Simulation summary

| compound | symmetry | case | functional | highest PBEsol+U+V on-site magnetic moment [μB] |
|---|---|---|---|---|
| FeV(BO3)2 | R-3 | element: V | PBEsol+U+V (U and V by linear response) | 4.02 |